Simulation summary

- HfVO4 [I41md]: SevenNet-0 (machine-learned potential) (remark: doubtful: the cell and its end members may not have kept one structure) energy of mixing from VO2 and HfO2 in the P42/mnm structure 22.45 meV/atom